Q: What does PBE+D3(BJ) give for AlBP2 in Amm2?
A: The V/N is 18.7 Å^3/atom.